Simulation summary

DFT (PBE) gives a neutral Li-on-Na antisite (site 2 of 2) in Na2LiGaAs2 (space group Cmce) (24-atom cell, from the pure elements) a defect formation energy of 0.06 eV.
r2SCAN meta-GGA predicts that a neutral Ge-site vacancy (V_{Ge}) in Hf2Ge (space group No. 140) (Hf-rich environment, 24 atoms per supercell) (remark: doubtful: it includes the strain energy of another functional's geometry) has a defect formation energy of 1.16 eV.
SevenNet-0 (machine-learned potential) predicts that a neutral Ge vacancy in a sheet of GeSb2Se2Te2 (28-atom cell, from the pure elements) (remark: doubtful: it includes the strain energy of another functional's geometry) has a defect formation energy of 0.99 eV.
SevenNet-l3i5+D3(BJ) (machine-learned potential) gives a neutral S-site vacancy (V_{S}) (site 2 of 2) in rhombohedral molybdenum(IV) sulfide ((0001) biaxial strain ε = +1.5%, 36-atom cell, Mo-rich limit) a defect formation energy of 1.59 eV.
PET-OMAD-S (machine-learned potential) gives a neutral Ti interstitial in TiSn3S8 (space group R-3m) (24-atom cell, from the pure elements) a defect formation energy of -2.29 eV.
SevenNet-0 (machine-learned potential) gives a neutral Pd-on-Si antisite (next to 6 Co, 1 Pd and 6 Si) in Co3PdSi4 (space group R3) (32-atom cell, from the pure elements) a defect formation energy of 0.71 eV.
revTPSS gives a neutral C-site vacancy (V_{C}) (next to 4 W) in WSiC2 (space group No. 156) (vs. pure elements, 32 atoms/cell) (remark: doubtful: it includes the strain energy of another functional's geometry) a defect formation energy of -0.12 eV.
DFT (PBEsol) gives a neutral S-site vacancy (V_{S}) (next to 1 Mo and 2 Ta) in a sheet of TaWMoS6 (vs. pure elements, 27 atoms/cell) a defect formation energy of 3.14 eV.